1. Zn₂IrMg (space group I4/mmm, #139), substitutional Rh on the Ir site (RhIr), 1 in every 9 substituted: HSE substitution energy -0.46 eV
2. ordered Mg₀.₂₅Cd₀.₂₅Zn₀.₅Se (space group I-42m, #121), substitutional S on the Se site (SSe), 1 in every 16 substituted: DFT-LDA (remark: doubtful: it includes the strain energy of another functional's geometry) substitution energy -0.39 eV